DFT results

Calculations on a bilayer of GaSe-type Ga2SeTe (Se-Ga-Ga-Te from the bottom) on ZrSe2 sliding from AbC AbbA to AbC BccB stacking (sites lettered from the bottom, anions in capitals, strained to a common lattice) with optB86b-vdW (remark: not checked against measurements; rough, as the gap is nearly or fully closed) yield a change in the electrostatic potential discontinuity, top-side minus bottom-side vacuum of -21.1 mV and a magnitude of ΔP_2D/2 on switching (out-of-plane dipole per unit area) of 0.093 pC/m.
Calculations on a parallel bilayer of GaS sliding from AbbA BccB to AbbA CaaC stacking (under a vertical pressure of 8 GPa, sites lettered from the bottom, anions in capitals) with HSE06-D3(BJ) on r2SCAN+rVV10 geometries (remark: not checked against measurements) yield a change in the electrostatic potential discontinuity, top-side minus bottom-side vacuum of 56.4 mV and a magnitude of ΔP_2D/2 on switching (out-of-plane dipole per unit area) of 0.250 pC/m.
With HSE06-D3(BJ) on r2SCAN+rVV10 geometries, we obtain for a parallel bilayer of MgBr2 on HfSe2 sliding from AbC AbC to AbC BcA stacking (sites lettered from the bottom, anions in capitals, strained to a common lattice) (remark: not checked against measurements) a change in the electrostatic potential discontinuity, top-side minus bottom-side vacuum of -35.5 mV and a magnitude of ΔP_2D/2 on switching (out-of-plane dipole per unit area) of 0.157 pC/m.